First-principles data

- single-layer In2Se3 (α-In2Se3 prototype), at -4% biaxial strain, uniform polarization reversal at fixed lattice, at the transition state: r2SCAN+rVV10 (remark: not checked against measurements) shortest In–Se interatomic distance for In with 4 neighbours 2.51 angstrom, largest In–Se interatomic distance for In with 4 neighbours 2.61 angstrom, shortest In–Se interatomic distance for In with 6 neighbours 2.61 angstrom, largest In–Se interatomic distance for In with 6 neighbours 2.96 angstrom